First-principles data

Formula; Symmetry; Case; Method; Remark; Result
RuSc6Se2; P-62m, No. 189; -; PET-OMAD-S (machine-learned potential); -; volume 19.3 A^3/atom
PdIr2Fe; R-3m, No. 166; -; vdW-DF; -; "DOS near E_F (about ±0.2 eV) 1.023 states/eV per atom; Fermi velocity averaged over the Fermi surface 4.392 10⁵ m/s; spin polarization near the Fermi level 15.05 %; maximum local spin moment 2.324 μB"
strontium dithionate (SrS2O6); R3, No. 146; -; TASK; -; effective mass of electrons 2.14 mₑ
Zn6Ti; R-3m, No. 166; (0001) surface plane, 13.8 Å film; r2SCAN; -; workfunction 3.94 eV
hexagonal chromium disilicide; -; Mn incorporated on the Si sublattice, 1 in 18; PBEsol; doubtful; substitution energy E_sub 1.33 eV
Al2Ir2FeMnHf2; P-4m2, No. 115; Co incorporated on the Ir sublattice (site 1 of 2), 1 in 8; PBEsol; -; substitution energy E_sub 1.08 eV
zinc-blende HgSe; F-43m; Li substituting for Hg, 12.5% Li; r2SCAN; -; "cell length a 6.115 Å; mean distance between the dopant and its 4 nearest neighbours 2.529 Å; per-atom volume change ΔV/V_0 -3.712 %"
Ag3Au3Mg2; Immm, No. 71; (010) surface plane, 9.6 Å film; HSE06; doubtful; workfunction 4.26 eV
Mo4W2C5Si; P3m1, No. 156; neutral W on the Mo site (site 4 of 4), 48-atom cell; r²SCAN+SOC; -; DOS near E_F (about ±0.4 eV) 0.319 states/eV per atom
NiInO3; R3c, No. 161; Sn incorporated on the Ni sublattice, 1 in 8; PBEsol; -; maximum local spin moment 1.189 μB
ReMoS4; Pm, No. 6; 2D sheet, 1 layer; HSE06+D3(BJ); -; ionization potential 5.21 eV
Mo2W5Nb; C2/m, No. 12; neutral H interstitial, 24-atom cell, from the pure elements; PBEsol; -; formation enthalpy 0.40 eV
HfTiVSe6; Cm; sheet, 2 layers; HISS; doubtful: this k-mesh is coarse for a metal; workfunction 6.47 eV
Ti3ZnC2; P63/mmc; neutral Ti vacancy (6-fold site), 48-atom cell, from the pure elements; HSE06; doubtful: it includes the strain energy of another functional's geometry; formation enthalpy 8.15 eV
ZrRhAl2; P4/mmm; Sn substituting for Al, 1 in 16; PBEsol; -; substitution energy E_sub 0.69 eV
LiSnS2; R-3m; (11-20) surface, 9.4 Å film; optPBE-vdW; -; workfunction 4.76 eV
MoVTaC2; R3m, No. 160; (11-20) surface plane, 6.0 Å film; r2SCAN; -; specific surface energy 3.21 J/m2
Mn3Nb2Ti; P4/mmm, No. 123; -; PBEsol; doubtful; magnetic moment 0.00 μB/atom
Pd2Au2AgCu2; C2/m; neutral Au vacancy, 28-atom cell, from the pure elements; HSE06; doubtful: it includes the strain energy of another functional's geometry; formation enthalpy 1.20 eV
TiGaF6; R-3; Sn substituting for Ti, 1 in 4; r²SCAN+rVV10; doubtful: the run may have ended in a false, metastable or unconverged electronic or spin state; substitution energy E_sub 4.10 eV
Al3RhMg3Si2; P-62m, No. 189; (10-10) surface plane, 17.4 Å film; optB88-vdW; doubtful: it includes the strain energy of another functional's geometry; specific surface energy 0.94 J/m2
NiVZr6O2; Amm2, No. 38; -; r2SCAN; -; magnetic moment 0.15 μB/atom
Li6P2Te3Se5; P1, No. 1; -; r2SCAN; -; "longitudinal acoustic velocity (polycrystalline average) 3.232 km s⁻¹; transverse sound velocity v_t of the polycrystalline aggregate 1.624 km s⁻¹; Debye temperature (elastic) 183.8 K"
BiSrLi; P4/nmm, No. 129; -; PBEsol; -; compression modulus 32 GPa